Simulation summary

We ran r2SCAN on the Li interstitial in monoclinic HfO₂ (P2₁/c, #14) (charge +1) and found that its d(Li–O) to the closest O atom is 1.81 angstrom, its spring constant for stretching between lithium and the closest oxygen atom is 4.6 eV/Å², its interatomic distance r_Li–O (2nd nearest O) is 1.87 angstrom, its bond-stretching force constant between lithium and its 2nd closest oxygen atom is 3.1 eV/Å², its Li–O distance (3rd nearest O atom) is 2.06 angstrom and its Li–O bond-stretching force constant k (3rd closest O atom) is 0.2 eV/Å².